gaseous Fe3(CO)9S2 (from the crystal with space group P-1, 2 formula units per primitive cell) was studied in r2SCAN on an unrelaxed geometry taken from a crystal, where its relative energy of the S = 1 state with respect to the S = 0 state equals 155 kJ mol⁻¹, its relative energy of the S = 2 state with respect to the S = 0 state equals 330 kJ mol⁻¹, its relative energy of the S = 3 state with respect to the S = 0 state equals 510 kJ mol⁻¹, its relative energy of the S = 4 state with respect to the S = 0 state equals 722 kJ mol⁻¹, its relative energy of the S = 5 state with respect to the S = 0 state equals 959 kJ mol⁻¹ and its relative energy of the S = 6 state with respect to the S = 0 state equals 1262 kJ mol⁻¹.